Neutral B_i in trigonal Ga2BAs3 [P3m1, No. 156] (supercell size: 24 atoms) was studied in r²SCAN, where its largest displacement of a host atom equals 0.736 Å. A (0001) slab of hexagonal Mn3Ir [P63/mmc, No. 194] (8.0 Å thin film) was studied in WC (remark: doubtful: it includes the strain energy of another functional's geometry), where its surface formation energy equals 3.00 J/m².